Calculated properties

[vdW-DF2] La₂Zn₆SnGe₂ in Amm2: E_f = -0.33 eV/atom
[PBE+D3(BJ)] Pt3Te2 in I4/mmm: E_f = -0.06 eV/atom
[r²SCAN] KNaBiNbO₆ in F4̄3m: E_f = -2.00 eV/atom
[PET-OMat-S+D3(BJ) (machine-learned potential)] GeAsSe in Pnna, two-dimensional structure, 1L: E_f = -0.04 eV/atom